formula & space group & functional & remark & average electron effective mass [m_e] \\
\hline
AlGa3SeTe5 & Cm & r2SCAN meta-GGA & - & 0.20 \\
PbThK2SeS3 & Pm & r2SCAN meta-GGA & - & 0.88 \\
SnCs2Cl4IBr & I4mm & TM & - & 0.42 \\
CsLuScF7 (cesium lutetium scandium fluoride) & Amm2 & r2SCAN meta-GGA & doubtful & 3.85 \\